First-principles data

Formula; Symmetry; Method; Elastic constant C44 [GPa]; ν_H; Longitudinal wave velocity of the polycrystalline aggregate [km/s]; Transverse wave speed c_T in a polycrystalline solid [km/s]; Debye temperature Θ_D from the average sound velocity [K]
TaVC; P3m1; PET-OMat-S (machine-learned potential); 72.59; 0.312; 5.663; 2.959; 425.0